Computed values

Within GGA-PBEsol, MgHgTe2 (Pmn21, no. 31) (uniaxial strain ε = -1.5% along [010]) is found to have a volume of 33.7 Å³/atom.
Within r²SCAN, MnIn2 (P4/mmm) (remark: doubtful) is found to have a density of 6.923 g/cm³.
Within HSE, CaAuF5 (P-1, no. 2) is found to have a calculated smallest direct gap of 4.803 eV, a shear modulus (Hill average) of 10.11 GPa, a Young's modulus (Hill average) of 24.59 GPa, a Poisson's ratio (Hill average) of 0.216, a longitudinal speed of sound in a polycrystal of 2.568 km/s and a transverse speed of sound in a polycrystal of 1.545 km/s.
CuHg2AlSe4 (Cm, no. 8) was studied in SG4, where its volume equals 24.7 Å³/atom.
HfTi2CrC4 (C2/m, no. 12) was studied in MACE-MPA-0 (machine-learned potential) (remark: without LO-TO splitting), where its highest zone-center phonon equals 701 cm-1.
Ti3Nb2Mo2 (C2/m, no. 12) was studied in MACE-MPA-0 (machine-learned potential), where its shear modulus (Hill average) equals 34.31 GPa, its Young's modulus (Hill average) equals 95.52 GPa, its Poisson's ratio (Hill average) equals 0.392, its longitudinal speed of sound in a polycrystal equals 5.143 km/s, its transverse speed of sound in a polycrystal equals 2.168 km/s and its elastic Debye temperature equals 284.2 K.
KZnCoH6 (P312, no. 149) (pressure: 15 GPa) was studied in optB86b-vdW, where its calculated band gap equals 0.00 eV.
AlGaN2 (P-3m1) was studied in LDA (remark: doubtful: it includes the strain energy of another functional's geometry), where its formation energy equals -0.96 eV/atom.